Simulation summary

- barium monoselenide (R3m): r2SCAN+rVV10 formation energy -2.31 eV per atom [experimental value: BaSe (Fm-3m): formation enthalpy = -89 kcal/mol, or -1.93 eV/atom (298.15 K)]
- Hf4AlGe7 (I-4m2): r2SCAN formation energy -0.50 eV per atom
- copper tin fluoride Cu₂SnF₈ (C2/m): r2SCAN+U formation energy -2.22 eV per atom
- strontium silver antimonide SrAg₄Sb₂ (R-3m): r2SCAN formation energy -0.36 eV per atom